DFT results

Crystal & Case & Functional & Remark & Result \\
\hline
reaction Rh(acac)* → Rh(CH3C(O)CHC(CH2)O)* + H* on Rh(111) & acac: acetylacetonate & harmonic transition-state theory on r²SCAN+rVV10//rev-vdW-DF2 & the same calculation in rev-vdW-DF2 missed its lab check on barriers; the slab's lower magnetic state isn't used & log10 of the forward rate constant in s⁻¹ (200 °C) 10.5; log10 of the forward rate constant in s⁻¹ (300 °C) 10.8; log10 of the forward rate constant in s⁻¹ (400 °C) 11.0; log10 of the backward rate constant in s⁻¹ (300 °C, per site at unit coverages) 4.5 \\
surface reaction CH3CH(CH3)CHC(CH3)CH3_ads → CH3C(CH3)CHC(CH3)CH3_ads + H_ads on single-crystal Ru(10-15) & - & harmonic transition-state theory on r²SCAN+rVV10//rev-vdW-DF2 & the same calculation in rev-vdW-DF2 missed its lab check on barriers & log10 of the forward rate constant in s⁻¹ (200 °C) 11.4; log10 of the forward rate constant in s⁻¹ (300 °C) 11.8; log10 of the forward rate constant in s⁻¹ (400 °C) 12.0; log10 of the backward rate constant in s⁻¹ (300 °C, per site at unit coverages) 5.4; log10 of the reaction probability per collision from the gas (300 °C) 0.0 \\
the reaction SiHF* → SiF* + H* on Mo(111) & - & harmonic transition-state theory on rev-vdW-DF2 & this method missed its lab check on barriers & log10 of the forward rate constant in s⁻¹ (200 °C) 11.9; log10 of the forward rate constant in s⁻¹ (300 °C) 12.1; log10 of the forward rate constant in s⁻¹ (400 °C) 12.3; log10 of the backward rate constant in s⁻¹ (300 °C, per site at unit coverages) 8.4 \\
the reaction IrO(CH2CHCHCH2)* → Ir(CH2CHCHCH2)* + O* on Ir(111) & - & harmonic transition-state theory on rev-vdW-DF2 & this method missed its lab check on barriers & log10 of the forward rate constant in s⁻¹ (200 °C) 8.1; log10 of the forward rate constant in s⁻¹ (300 °C) 9.0; log10 of the forward rate constant in s⁻¹ (400 °C) 9.7; log10 of the backward rate constant in s⁻¹ (300 °C, per site at unit coverages) 8.3 \\
the reaction SiCl2N(CH3)2* → SiClN(CH3)2* + Cl* on Si/Ti-terminated C54-TiSi2(131) (axes a < b < c) & - & harmonic transition-state theory on rev-vdW-DF2 & this method missed its lab check on barriers; a reactant or product has no intact minimum & log10 of the forward rate constant in s⁻¹ (200 °C) 12.5; log10 of the forward rate constant in s⁻¹ (300 °C) 12.6; log10 of the forward rate constant in s⁻¹ (400 °C) 12.6 \\
cleavage of the Al–CH3CH(CH2)CH3 bond in adsorbed Al(CH3CH(CH2)CH3)Cl2, yielding AlCl2* + CH3CH(CH2)CH3*, on Al/Co-terminated CoAl(110) & - & harmonic transition-state theory on r²SCAN+rVV10//rev-vdW-DF2 & the same calculation in rev-vdW-DF2 missed its lab check on barriers; no saddle, as the path falls straight to the products; the slab's lower magnetic state isn't used & log10 of the forward rate constant in s⁻¹ (200 °C) 12.2; log10 of the forward rate constant in s⁻¹ (300 °C) 12.2; log10 of the forward rate constant in s⁻¹ (400 °C) 12.3; log10 of the backward rate constant in s⁻¹ (300 °C, per site at unit coverages) 7.7; log10 of the reaction probability per collision from the gas (300 °C) 0.0 \\
the reaction iPr-amd* → CH3CH(CH2)NC(CH3)NCH(CH3)CH3* + H* on Co(0001) & iPr-amd: N,N'-diisopropylacetamidinate & harmonic transition-state theory on rev-vdW-DF2 & this method missed its lab check on barriers & log10 of the forward rate constant in s⁻¹ (200 °C) 5.5; log10 of the forward rate constant in s⁻¹ (300 °C) 6.6; log10 of the forward rate constant in s⁻¹ (400 °C) 7.4; log10 of the backward rate constant in s⁻¹ (300 °C, per site at unit coverages) 4.7 \\
reaction Cu(dmap)2* → Cu(CH3N(CH3)CH2CH(CH2)O)(dmap)* + H* on Al-terminated θ-CuAl2(001) precovered with 5.5 CH3 per nm² & 1.83 nm² cell, dmap: 1-dimethylamino-2-propoxide & harmonic transition-state theory on RPBE//rev-vdW-DF2 & the surface itself rearranges; the layer rearranges into a higher form than its reference, and a lower one may exist; may be too fast, as any rise to the separated fragments isn't counted & log10 of the forward rate constant in s⁻¹ (200 °C) -4.5; log10 of the forward rate constant in s⁻¹ (300 °C) -1.5; log10 of the forward rate constant in s⁻¹ (400 °C) 0.7; log10 of the reaction probability per collision from the gas (300 °C, if the layer doesn't block it) -16.9 \\
CCC* → C2* + C* on Si-terminated Mo3Si(110) & - & harmonic transition-state theory on r²SCAN+rVV10//rev-vdW-DF2 & the same calculation in rev-vdW-DF2 missed its lab check on barriers & log10 of the forward rate constant in s⁻¹ (200 °C) 0.2; log10 of the forward rate constant in s⁻¹ (300 °C) 2.5; log10 of the forward rate constant in s⁻¹ (400 °C) 4.2; log10 of the backward rate constant in s⁻¹ (300 °C, per site at unit coverages) 4.8 \\
SiHI* → SiH* + I* on the Si-terminated tetragonal MoSi2(112) surface & - & harmonic transition-state theory on r²SCAN+rVV10//rev-vdW-DF2 & the same calculation in rev-vdW-DF2 missed its lab check on barriers; the surface itself rearranges & log10 of the forward rate constant in s⁻¹ (200 °C) 11.0; log10 of the forward rate constant in s⁻¹ (300 °C) 11.4; log10 of the forward rate constant in s⁻¹ (400 °C) 11.6; log10 of the backward rate constant in s⁻¹ (300 °C, per site at unit coverages) 7.7 \\
CO2(ads) → CO(ads) + O(ads) on NiSi(010) (Ni/Si termination, b < a < c) & - & harmonic transition-state theory on RPBE//rev-vdW-DF2 & - & log10 of the forward rate constant in s⁻¹ (200 °C) 7.2; log10 of the forward rate constant in s⁻¹ (300 °C) 8.3; log10 of the forward rate constant in s⁻¹ (400 °C) 9.1; log10 of the backward rate constant in s⁻¹ (300 °C, per site at unit coverages) 1.6; log10 of the reaction probability per collision from the gas (300 °C) -4.5 \\
the reaction SiHI* → SiH* + I* on Co/Si-terminated CoSi(100) & - & harmonic transition-state theory on RPBE//rev-vdW-DF2 & a bond is so stretched that an adsorbate may be little more than its pieces & log10 of the forward rate constant in s⁻¹ (200 °C) 9.4; log10 of the forward rate constant in s⁻¹ (300 °C) 9.8; log10 of the forward rate constant in s⁻¹ (400 °C) 10.1 \\